Computed values

Crystal  Case  Functional  Remark  Solute-induced increase in specific grain boundary resistance [fΩ m²]  Specific resistance (resistance × area) [fΩ m²]  Average electron reflection coefficient [%]  Landauer conductance per unit cross-sectional area [×10¹⁵ S/m²]
Mn solute at the fcc Ir Σ3 (111)[1-10] STGB (coherent twin)  substituting for Ir, 5.21 solute atoms per nm²  PBEsol + Landauer transport  the same calculation in r2SCAN missed its lab check on pure metals' clean boundaries; what a magnetic solute adds depends strongly on the functional; may not be converged  0.215  0.312  37.4  1.199
nickel at a Σ3 (110) twist grain boundary in body-centered cubic molybdenum  substituting for Mo, 1.19 solute atoms per nm²  r²SCAN + Landauer transport  this method missed its lab check on pure metals' clean boundaries; may not be converged  0.048  0.808  48.3  0.5980
F at the symmetric Σ9 (114)[1-10] tilt GB in Rh (fcc)  substituting for Rh, 3.26 solute atoms per nm²  r²SCAN + Landauer transport  this method missed its lab check on pure metals' clean boundaries; the solute changed the boundary's structure; may not be converged  0.094  0.504  54.4  1.080
Ta at the Σ3 (112) coherent twin (symmetric tilt about [1-10]) in bcc W  substituting for W, 2.71 solute atoms per nm²  r²SCAN + Landauer transport  this method missed its lab check on pure metals' clean boundaries; the solute hardly binds there; the solute's site lies off the boundary plane; may not be converged  0.070  1.07  47.2  0.4426